Computed values

With r2SCAN, we obtain for substitutional Mg at the Σ5(210)[001] symmetric tilt grain boundary in fcc Cu (one Mg atom per 0.14 nm² of boundary, pulled along its normal at 0 K with the lateral lattice held, 30-site bicrystal 3.6 Å across at its narrowest with boundaries 12 Å apart, strain counted from the clean bicrystal's length) a length of the most elongated Cu–Cu bond at 0% strain of 2.38 angstrom and a maximum void radius under 0% tensile strain, atomic radii not subtracted of 2.1 angstrom.